Ti₂CdPb (Pmmm, orthorhombic), (001) plane strained biaxially by +0.75% by DFT (PBE) => longest distance from Pb to its first shell of neighbours 3.107 Å, strain normal to the (001) plane -0.524 %
cotunnite (lead dichloride) (Pnma, orthorhombic) by DFT (PBEsol) => longest distance from Pb to its first shell of neighbours 3.054 Å
lead dibromide (Pnma, orthorhombic), uniaxially strained by -1% along [100] by rev-vdW-DF2 => longest distance from Pb to its first shell of neighbours 3.060 Å, mean transverse strain 0.248 %
Au₄PbSnP₄ (Amm2, orthorhombic), (001) plane strained biaxially by -1.5% by DFT (PBE) => longest distance from Pb to its first shell of neighbours 3.314 Å, strain normal to the (001) plane 0.836 %
SrPbNd₄O₈ (Amm2, orthorhombic), (010) plane strained biaxially by +3% by DFT (PBE) => longest distance from Pb to its first shell of neighbours 2.361 Å, strain normal to the (010) plane -1.116 %
Pb₂SnO₃ (P2₁/m, monoclinic), uniaxially strained by -1.2% along [100] by rev-vdW-DF2 => longest distance from Pb to its first shell of neighbours 2.375 Å, mean transverse strain 0.140 %
ScPb2TaO6 (Pmm2), +2% biaxial strain in the (001) plane by DFT (PBEsol) => longest distance from Pb to its first shell of neighbours 2.679 Å, strain normal to the (001) plane -1.606 %
Pb₃CdSn₂S₆ (Cmmm, orthorhombic), (100) plane strained biaxially by -1.5% by r2SCAN meta-GGA => longest distance from Pb to its first shell of neighbours 3.127 Å, strain normal to the (100) plane 0.449 %
BaPbHfZrO₆ (Pmmm, orthorhombic), uniaxially strained by -2% along [010] by r2SCAN meta-GGA => longest distance from Pb to its first shell of neighbours 2.970 Å, mean transverse strain 0.565 %
AuCuCd₂Pb₂ (F222, orthorhombic), uniaxially strained by -3% along [001] by DFT (PBE) => longest distance from Pb to its first shell of neighbours 3.894 Å
Pb3SnTi2O9 (Pmm2) by DFT (PBE) => longest distance from Pb to its first shell of neighbours 2.908 Å
Pb₂TiRuO₆ (Pmm2, orthorhombic) by DFT (PBE) => longest distance from Pb to its first shell of neighbours 3.077 Å
BaPbTi₂O₆ (Pmm2, orthorhombic) by DFT (PBEsol) => longest distance from Pb to its first shell of neighbours 2.800 Å
Pb₂ZrGeO₆ (Amm2, orthorhombic), (100) plane strained biaxially by -3.6% by DFT (PBEsol) => longest distance from Pb to its first shell of neighbours 2.688 Å, strain normal to the (100) plane 2.850 %
Sn₆PbSi₃ (Cm, monoclinic), uniaxially strained by -1.5% along [100] by r2SCAN meta-GGA => longest distance from Pb to its first shell of neighbours 2.899 Å, mean transverse strain 0.319 %
Na₂Au₂PbGe (Cm, monoclinic), (001) plane strained biaxially by +4.5% by DFT (PBE) => longest distance from Pb to its first shell of neighbours 2.992 Å, strain normal to the (001) plane -4.535 %
MgPb₂Se₂Te (Imm2, orthorhombic), (010) plane strained biaxially by -0.75% by DFT (PBEsol) => longest distance from Pb to its first shell of neighbours 3.222 Å, strain normal to the (010) plane 0.171 %
PbSiGe₂ (Pmm2, orthorhombic), uniaxially strained by +1.5% along [100] by DFT (PBE) => longest distance from Pb to its first shell of neighbours 2.727 Å, mean transverse strain -0.380 %
Sn₂PbSi₅ (Pm, monoclinic), (001) plane strained biaxially by +3.6% by DFT (PBE) => longest distance from Pb to its first shell of neighbours 2.931 Å, strain normal to the (001) plane -1.559 %
lead monoxide (Pmn2₁, orthorhombic), (010) plane strained biaxially by +1.6% by rev-vdW-DF2 => longest distance from Pb to its first shell of neighbours 2.390 Å, strain normal to the (010) plane -1.097 %
Pb₃Cd₃S₂Se₄ (P4mm, tetragonal), (110) plane strained biaxially by -0.8% by r2SCAN meta-GGA (remark: doubtful: the result may have an error that comes from the set-up or the analysis) => longest distance from Pb to its first shell of neighbours 3.196 Å
PbBi (C2/m, monoclinic), uniaxially strained by +1% along [100] by DFT (PBE) => longest distance from Pb to its first shell of neighbours 3.418 Å, mean transverse strain -0.480 %
LiPbAlBi₂ (Pmmm, orthorhombic), (001) plane strained biaxially by +1.2% by DFT-LDA => longest distance from Pb to its first shell of neighbours 3.473 Å, strain normal to the (001) plane -1.052 %
Sn₃Pb₃Si₂ (Pmm2, orthorhombic), at a pressure of 2 GPa by DFT (PBEsol) => longest distance from Pb to its first shell of neighbours 2.917 Å, change in volume -4.152 %